La2BiH3 (No. 140) | r2SCANh | net spin moment: 0.00 μB/atom